First-principles data

| crystal | symmetry | system | method | result |
|---|---|---|---|---|
| Sr2Ag2SeSF2 | P4/nmm | - | DD-RSH-CAM with spin-orbit coupling | computed band gap 2.64 eV |
| Ga6Te5Se | Cmc2_1, #36 | (203) surface | r2SCAN+rVV10 | surface energy 0.58 J/m² |
| η-carbide W6Fe6C | - | - | r2SCAN meta-GGA | formation energy 0.05 eV per atom |
| Ba2ZnPoO6 | Fm-3m, #225 | - | HSE06 hybrid DFT | computed least direct gap 0.73 eV |
| BaSr2CuSbTe2 | P6_3/mmc, #194 | - | r2SCAN+rVV10 | magnetic moment 0.00 μB per atom |
| BaAg2SiSe4 | I-42m, #121 | - | a fit to the RPA's screening (on r2SCAN's bands) | inverse range of the screening 1.24 Å⁻¹ |
| Ba7Ir2O13 | C2 | (001) surface | r2SCAN meta-GGA | adsorption energy of H on an anion -1.23 eV |
| Bi2ThO4Te | P4/mmm | - | HSE06 hybrid DFT | computed least direct gap 1.31 eV; computed band gap with spin-orbit coupling 0.00 eV; density 9.68 g/cm³ |